Computed values

formula; space group; system; theory; remark; result
intermediate in the aqueous oxidation of GeH(OH)2-SiH3 (a cluster model of SiGe) by ClO⁻ at the Ge-Si bond; -; "3 further explicit waters, etchant at 1 mol/L, multistep oxidation; at this point: with the bond whole"; ωB97M-V/SMD//B3LYP-D4; -; "bond order (Wiberg) of the Ge–Si linkage to the departing fragment 0.70; partial charge on the central Ge from IAO population analysis 0.78 e; IAO partial charge of the leaving silicon atom 0.67 e"
wurtzite BeO; -; platinum interstitial, in the lowest form on its migration path; HSE06; "a rival form or path lies close; not checked against measurements"; relaxation volume ΔV_rel of the 0 charge state 25.5 Å3
oxidation of the Si-H bond of Si(OSiH3)(SiH3)2-H by H2O2 in aqueous NH3-containing solution, Si(OSiH3)(SiH3)2-H modelling native SiOx on Si; -; 3 further explicit waters, etchant at 1 mol/L, its parts already together, multistep oxidation; ωB97M-V/C-PCM//B3LYP-D4; this method missed its lab check; "Gibbs free energy of the reactant complex relative to the separated reactants at 25 °C 38.9 kJ/mol; ΔG‡(TS1) vs. separated reactants (Si–O formation + H transfer, 25 °C) 37.9 kJ/mol; ΔG_IM relative to the sum of the isolated reactants (adduct intermediate, T = 25 °C) 31.5 kJ/mol; ΔG(separated reactants → product complex) at 25 °C -412.7 kJ/mol"
NbP; I41md; free-standing 1.09 nm thick (112) film, 10 atomic layers, unlike faces with the top one Nb-terminated, with 3.4 H atoms/nm² adsorbed in an ordered layer on the top face, 300 K, current along [11-1]; PBEsol on rescaled r2SCAN geometries; "not checked against measurements; functionals differ widely on its moments"; "ballistic conductance per width G/W at -0.2 eV relative to the Fermi level 1.95 G₀/nm; ballistic conductance per width G/W at -0.1 eV relative to the Fermi level 1.88 G₀/nm; ballistic conductance per width G/W at +0.1 eV relative to the Fermi level 3.10 G₀/nm; ballistic conductance per width G/W at +0.2 eV relative to the Fermi level 2.78 G₀/nm"
mono-Cl-terminated Si(100)-(2×1) (one Cl bonded to each dimer atom); -; "etch step Cl(g) → Cl (on its neighbour Si), with none of the surface's bonds parted (the first reaction of Cl• near the C-Si back bond of (*Si)2(*SiCl)CCl; C in place of the reacting Si atom), 1.18 nm² cell"; r2SCAN+rVV10; "this method missed its lab check on barriers; a structure isn't fully relaxed; another bond may react more easily; its electronic state is in doubt; semilocal DFT tends to lower or remove radicals' barriers; the etchant has already bound at the start; the saddle covers only part of the step; the saddle may be that of another motion"; transition-state energy relative to the final state, E_TS − E_FS 0.23 eV
cleavage of the Si–Si bond in the Si cluster model Si(SiH3)(OH)2-SiH3 by aqueous F⁻; -; 6 further explicit waters, etchant at 1 mol/L, associative path; ωB97M-V/C-PCM//B3LYP-D4; this method missed its lab check; "Gibbs free energy of the reactant complex relative to the separated reactants at 25 °C 5.0 kJ/mol; ΔG of TS1 for Si-F bond formation at 25 °C with respect to the separate reactants 31.5 kJ/mol; relative Gibbs energy of intermediate 1 (adduct, 25 °C, separated reactants = 0) 11.6 kJ/mol; ΔG‡ of TS2 (Si–Si scission, 25 °C) measured from the separated reactants 28.3 kJ/mol; ΔG(IM2) relative to isolated reactants (bond cleaved, new group on central atom, T = 25 °C) 10.8 kJ/mol; Gibbs free energy of TS3 (H transfer) relative to the separated reactants at 25 °C 13.3 kJ/mol"
F_O in amorphous Ga-Zn oxide (Ga:Zn = 2:1); -; at an O site originally bonded to Ga at 1.84 Å, Ga at 1.88 Å, Zn at 1.96 Å, Fermi level at the conduction band minimum, against ½F2 and ½O2; DD-PBE0; "a learned potential made the glass; not checked against measurements; one site in one model"; formation energy in charge state -1 0.02 eV
cubic Sc2O3; -; fluorine at the oxygen position adjacent to zirconium at the scandium position, in its lowest form at each charge; HSE06; not checked against measurements; "relaxation volume in charge state +1 with the Fermi level at the valence band maximum 5.1 Å3; trace of the relaxation volume tensor for q = +1, E_F at the CBM 6.4 Å3"
cubic BN (F-43m) doped with Be on 3.12% of the B sites (2.7×10²¹ cm⁻³); -; periodic array of neutral dopants, at the undoped r2SCAN lattice, no spin-orbit coupling; r2SCAN; not checked against measurements; "band velocity at the Fermi surface normalized to the undoped band's (corrected for the dopant array's band folding) 0.95; unfolded spectral weight at the Fermi wave vector k_F 89 %; Be-derived fraction of the band at the Fermi level E_F 2.7 %; host band weight on the substitution site before doping (at the Fermi surface) 0.5 %"
W(CO)6-adsorbed hydroxylated bixbyite In2O3 (111) surface, 3.4 bridging OH groups/nm²; -; coverage 0.56 per nm², intact; r2SCAN+rVV10; "not checked against measurements; a bond of the surface opens"; E_slab+ads − E_slab − E_ads,free -0.97 eV
SiO2(101) (α-cristobalite, 4.9 single silanols/nm²); -; "band of the rock of CH3 bonded to N (mixed with the antisymmetric N-C stretch of CH3 bonded to N; the 4th highest in wavenumber of 4 such; one mode per cell) at the reacting site after the step O-SiMe3* + SiH(NMe2)3 → O-SiH(NMe2)2* + SiMe3(NMe2) (earlier: SiMe3(NMe2) binds at O-H and loses NMe2 as HNMe2), 1.6 nm² cell"; PBEsol; "such values missed their lab check in r2SCAN+rVV10; the product may have lower forms"; harmonic frequency ω 1033 cm⁻¹
rutile GeO2; P42/mnm; arsenic at the germanium position adjacent to the hydrogen interstitial, charge +1, spin 1/2, about C1 symmetry, nucleus: O with 2 Ge at 1.86 to 1.93 Å and 1 As at 1.91 Å, 1.91 Å from the atom with the most spin; r2SCAN on HSE06 geometries; this charge is never the stable one; "oxygen-17 quadrupole coupling constant (QCC) 8.29 MHz; integrated spin magnetization in the atom's Voronoi volume 0.104 electrons"